{"compound": "ordered Hf0.5Zr0.5O2", "space_group": "P21", "system": "rhenium dopant on a hafnium site, atomically ordered alloy", "method": "r2SCAN with HSE06 band edges", "remark": "such peaks were too low in GaN", "emission peak if radiative (hole capture at charge 0) [eV]": 1.81}
{"compound": "Al7BN8", "space_group": "Cm", "system": "interstitial Ar, an ordered alloy", "method": "r2SCAN with HSE06 band edges", "remark": "the carriers may be the host's own; a lower state may be missing; such peaks were too low in GaN", "emission peak if radiative (hole capture at charge -1) [eV]": 1.95}
{"compound": "ordered In0.5Al0.5P", "space_group": "P-4m2", "system": "copper dopant on an indium site", "method": "r2SCAN with HSE06 band edges + a polaron self-interaction correction", "remark": "such peaks were too low in GaN; this method missed its lab check on levels", "emission peak if radiative (electron capture at charge -1) [eV]": 0.89}
{"compound": "ordered inverse spinel Zn2SnO4", "space_group": "P4122", "system": "nickel dopant on a tin site", "method": "r2SCAN with HSE06 band edges", "remark": "such peaks were too low in GaN; this method missed its lab check on levels", "emission peak if radiative (hole capture at charge -1) [eV]": 1.43}
{"compound": "Si2CN4", "space_group": "Aea2", "system": "manganese interstitial", "method": "r2SCAN with HSE06 band edges", "remark": "a lower state may be missing; such peaks were too low in GaN", "emission peak if radiative (hole capture at charge 0) [eV]": 1.28}
{"compound": "ordered Mg0.75Cd0.25Te", "space_group": "P-43m", "system": "vanadium dopant on a magnesium site, atomically ordered alloy", "method": "r2SCAN+rVV10 with HSE06 band edges", "remark": "such peaks were too low in GaN; this method missed its lab check on levels", "emission peak if radiative (electron capture at charge +1) [eV]": 1.19}
{"compound": "rhombohedral LaAlO3", "space_group": "R-3c", "system": "silver dopant on an aluminum site", "method": "r2SCAN with HSE06 band edges", "remark": "such peaks were too low in GaN", "emission peak if radiative (electron capture at charge 0) [eV]": 1.68}
{"compound": "ordered AlSb0.75As0.25", "space_group": "P-43m", "system": "iridium dopant on an aluminum site, atomically ordered alloy", "method": "r2SCAN+rVV10 with HSE06 band edges", "remark": "a lower state may be missing; such peaks were too low in GaN", "emission peak if radiative (electron capture at charge +1) [eV]": 0.77}